DFT results

Task: estimate the DFT-r2SCAN result for Sc4Pd2AgGa (R-3m).
Answer: volume per atom 19 Å^3/atom

Q: What does r2SCAN+rVV10 give for La8P3Te4S (R-3m)?
A: The volume per atom is 30 Å^3/atom.

Q: What does DFT-r2SCAN give for ScPd3Au3 (R-3)?
A: The volume per atom is 17 Å^3/atom.

Q: What does DFT-r2SCAN give for Y2PdAu (Amm2)?
A: The volume per atom is 23 Å^3/atom.

Task: estimate the r2SCAN+rVV10 result for LiTl2YbCl6 (P21/c).
Answer: volume per atom 26 Å^3/atom

Q: What does r2SCAN+rVV10 give for Sr8Bi5S (I-4)?
A: The volume per atom is 35 Å^3/atom.

Task: estimate the DFT-r2SCAN result for Sr4GaBi (C2/c).
Answer: volume per atom 40 Å^3/atom

Q: What does DFT-r2SCAN give for La2IrB10 (Pbam)?
A: The volume per atom is 11 Å^3/atom.

Task: estimate the r2SCAN+rVV10 result for Rb3Dy3US8 (R-3m).
Answer: volume per atom 29 Å^3/atom

Q: What does r2SCAN+U+rVV10 give for KMgCoCl5 (C2/c)?
A: The volume per atom is 25 Å^3/atom.

Q: What does r2SCAN+U give for CeAc3O6 (R-3)?
A: The volume per atom is 20 Å^3/atom.

Q: What does DFT-r2SCAN give for TaRhIrPd (Pmmm)?
A: The volume per atom is 15 Å^3/atom.

Task: estimate the DFT-r2SCAN result for LaY2Ru (Cmcm).
Answer: volume per atom 29 Å^3/atom

Task: estimate the DFT-r2SCAN result for Sr2PtGa (P21/m).
Answer: volume per atom 29 Å^3/atom

Q: What does r2SCAN+rVV10 give for Y4AsTe3 (Cmmm)?
A: The volume per atom is 28 Å^3/atom.

Q: What does DFT-r2SCAN give for VWMo3 (Cmcm)?
A: The volume per atom is 15 Å^3/atom.

Q: What does r2SCAN+U give for LiLaNp2O8 (Cmmm)?
A: The volume per atom is 15 Å^3/atom.

Q: What does r2SCAN+rVV10 give for TlLuGeTe3 (P21/m)?
A: The volume per atom is 33 Å^3/atom.

Q: What does DFT-r2SCAN give for Y3PtZn2 (P-3m1)?
A: The volume per atom is 22 Å^3/atom.

Task: estimate the DFT-r2SCAN result for Sr(AsF3)(AsF6)2 (P212121).
Answer: volume per atom 16 Å^3/atom

Q: What does DFT-r2SCAN give for Cs3AlH6 (Fm-3m)?
A: The volume per atom is 19 Å^3/atom.

Task: estimate the DFT-r2SCAN result for LaY2Sn (Cmcm).
Answer: volume per atom 33 Å^3/atom

Task: estimate the DFT-r2SCAN result for ScNiAl5 (P4/mmm).
Answer: volume per atom 16 Å^3/atom

Task: estimate the r2SCAN+U result for NaAgCuF6 (P42nm).
Answer: volume per atom 13 Å^3/atom

Task: estimate the r2SCAN+rVV10 result for FrPrTe2 (R-3m).
Answer: volume per atom 43 Å^3/atom

Q: What does r2SCAN+rVV10 give for K3La2SmS6 (C2/m)?
A: The volume per atom is 28 Å^3/atom.

Task: estimate the DFT-r2SCAN result for Pd8B2Sb (C2/m).
Answer: volume per atom 14 Å^3/atom

Q: What does r2SCAN+rVV10 give for Li2SrCaBi2 (P-3m1)?
A: The volume per atom is 27 Å^3/atom.

Q: What does DFT-r2SCAN give for K2TlF3 (C2/m)?
A: The volume per atom is 20 Å^3/atom.

Q: What does DFT-r2SCAN give for Sr3Al (Pnma)?
A: The volume per atom is 44 Å^3/atom.

Q: What does r2SCAN+U give for Ca2TaWO6 (P21/c)?
A: The volume per atom is 12 Å^3/atom.

Task: estimate the DFT-r2SCAN result for Hf5Ru4Pd (P4/mmm).
Answer: volume per atom 17 Å^3/atom